DFT results

PtCo3Al4 (Im-3m) by r2SCAN -> stiffness matrix element C44 139.0 GPa, largest atomic spin magnetic moment 0.813 Bohr magnetons, Poisson's ratio from the Hill-averaged bulk and shear moduli 0.264, speed of sound (longitudinal, polycrystalline) 6.215 km s⁻¹, speed of sound (shear waves, polycrystal) 3.518 km s⁻¹, Debye temperature from elastic constants 504.6 K
Pb2PtO2F2 (I4/mmm) by SevenNet-l3i5 (machine-learned potential) -> stiffness matrix element C44 21.52 GPa, Poisson's ratio from the Hill-averaged bulk and shear moduli 0.363, speed of sound (longitudinal, polycrystalline) 3.715 km s⁻¹, speed of sound (shear waves, polycrystal) 1.724 km s⁻¹, Debye temperature from elastic constants 226.2 K
Sc8Ru2ZnCd (I4/mmm) by PET-OMat-S (machine-learned potential) -> stiffness matrix element C44 40.67 GPa, Poisson's ratio from the Hill-averaged bulk and shear moduli 0.302, speed of sound (longitudinal, polycrystalline) 4.783 km s⁻¹, speed of sound (shear waves, polycrystal) 2.548 km s⁻¹, Debye temperature from elastic constants 307.4 K
CoNi2Hg (P4/mmm) by PET-OMat-S (machine-learned potential) -> stiffness matrix element C44 63.88 GPa, Poisson's ratio from the Hill-averaged bulk and shear moduli 0.359, speed of sound (longitudinal, polycrystalline) 4.165 km s⁻¹, speed of sound (shear waves, polycrystal) 1.952 km s⁻¹, Debye temperature from elastic constants 275.8 K
NiCo6Ag (P4/mmm) by MACE-MPA-0 (machine-learned potential) -> stiffness matrix element C44 110.7 GPa, Poisson's ratio from the Hill-averaged bulk and shear moduli 0.297, speed of sound (longitudinal, polycrystalline) 5.619 km s⁻¹, speed of sound (shear waves, polycrystal) 3.020 km s⁻¹, Debye temperature from elastic constants 440.4 K
BaCo2Ga2 (I4/mmm) by PET-OMat-S (machine-learned potential) -> stiffness matrix element C44 26.56 GPa, Poisson's ratio from the Hill-averaged bulk and shear moduli 0.246, speed of sound (longitudinal, polycrystalline) 3.587 km s⁻¹, speed of sound (shear waves, polycrystal) 2.082 km s⁻¹, Debye temperature from elastic constants 250.9 K
TiCrIr6 (P4/mmm) by PBEsol -> stiffness matrix element C44 277.1 GPa, Poisson's ratio from the Hill-averaged bulk and shear moduli 0.234, speed of sound (longitudinal, polycrystalline) 5.785 km s⁻¹, speed of sound (shear waves, polycrystal) 3.411 km s⁻¹, Debye temperature from elastic constants 469.6 K
Eu2In6Cd (P-3m1) by MACE-MPA-0 (machine-learned potential) -> stiffness matrix element C44 12.62 GPa, Poisson's ratio from the Hill-averaged bulk and shear moduli 0.344, speed of sound (longitudinal, polycrystalline) 2.740 km s⁻¹, speed of sound (shear waves, polycrystal) 1.337 km s⁻¹, Debye temperature from elastic constants 147.9 K